Simulation summary

When K2PS5 (P-1) is calculated with r2SCAN+rVV10, the bulk modulus B_0 is 18 GPa.
We ran r2SCAN on monoclinic CeN6Pu2Sr3 (C2/m) and found that its magnitude of the Pu spin magnetic moment with spin-orbit coupling is 3.54 μB and its spin contribution to the total magnetic moment with SOC is 7.69 μB per formula unit.
When tetragonal Al2NiRh (P4/mmm) is calculated with r2SCAN, the ε_2 at 3 eV excluding the intraband (Drude) term is 9.8 and the ε_2 at 5 eV excluding the intraband (Drude) term is 5.7.
When Zr2NiGeSi (C2/m) is calculated with r2SCAN, the unscreened Drude plasma frequency ħω_p is 2.79 eV, the minimum Drude plasma frequency over polarization directions is 2.67 eV, the lowest plasmon energy ħω_pl is 17.95 eV, the total solar absorptance of an opaque surface is 48 %, the VLT (10 nm film) is 26 % and the width of the photon-energy range with hyperbolic dispersion is 0.00 eV.
When Na3NbF7 (Cm) is calculated with r2SCAN, the average Na Bader charge is 0.91 e, the average Nb Bader charge is 2.71 e and the average F Bader charge is -0.78 e.
We ran HSE06 on C8H22Al2F2N2O8P2 (P-1) and found that its calculated minimum direct band gap is 7.67 eV and its calculated energy gap including spin-orbit interaction is 7.66 eV.
We ran r2SCAN on tetragonal Au4Cu3Zn (I4/mmm) and found that its calculated bandgap is 0.00 eV.
When triclinic Nb3PdTi2 (P-1) is calculated with r2SCAN, the spontaneous magnetization is 0.012 T and the spin polarization at the Fermi level is -1 %.